First-principles data

(0001) twin boundary in WC-type TaN, uniaxial tension normal to the boundary at 0 K, in-plane lattice fixed, 16-site bicrystal, narrowest width 2.9 Å, boundary spacing 11 Å, 520 eV plane-wave cutoff, strain relative to the clean bicrystal's length
functional: r2SCAN
distance between the N-Ta neighbours that the load stretches most (at 0% strain): 2.21 Å
maximum void radius under 0% tensile strain, atomic radii not subtracted: 1.8 Å